First-principles data

[r²SCAN ΔSCF] diamond cubic Si (Fd-3m), Sn on Si's site next to Zn on Si's site, charge -2, atom: Si with 1 Zn at 2.31 Å and 3 Si at 2.33 to 2.34 Å, 2.3 Å from the defect (remark: such values missed their lab check; one k-point can split like atoms by about 0.3 eV; the frozen core may make Si's shifts 10 to 20% too large): change in silicon 2p binding energy from its perfect-crystal value = -1.28 eV, initial-state contribution to the Si 2p core-level shift relative to the perfect crystal = -1.26 eV, screening contribution to the Si 2p binding-energy shift with respect to the pristine crystal = -0.02 eV